When Ti<sub>3</sub>InN(110) (Pm-3m)/LaSb<sub>5</sub>O<sub>12</sub>(10-14) (R-3m) is calculated with r2SCAN+rVV10, the shortest distance across is 1.80 Å.
When TiSi<sub>2</sub>(021) (Cmcm)/Si(110) (Fd-3m) is calculated with r2SCAN+rVV10, the shortest distance across is 2.29 Å and the interface dipole is 0.12 eV.